Computed values

r²SCAN+rVV10 gives GaSiS3 (space group No. 162) a bulk modulus of 41 GPa.
As measured, TiAl (γ, P4/mmm) has a bulk modulus of 110 GPa (298 K). r²SCAN predicts that γ-TiAl (space group P4/mmm) has a bulk modulus of 114 GPa.
r²SCAN gives CdHf3N (space group No. 63) a bulk modulus of 149 GPa.
r²SCAN+U predicts that YCrB2O6 (space group No. 148) has a bulk modulus of 177 GPa.
r²SCAN+rVV10 predicts that Nb2Sr6O11 (space group No. 1) has a bulk modulus of 102 GPa.
r²SCAN gives HgAg2GeSe4 (space group No. 121) a bulk modulus of 49 GPa.
r²SCAN predicts that ZnSr (space group No. 63) has a bulk modulus of 26 GPa.
GGA-PBEsol predicts that Zn2BaO3 (space group No. 71) has a bulk modulus of 126 GPa.
r²SCAN gives Co4H (space group P-3m1) a bulk modulus of 218 GPa.
r²SCAN+rVV10 predicts that Bi2OSe2 (space group No. 12) has a bulk modulus of 30 GPa.
r²SCAN predicts that ordered Mg0.75Zn0.25S (space group No. 31) has a bulk modulus of 64 GPa.
r²SCAN gives NbZrB2 (space group No. 38) a bulk modulus of 219 GPa.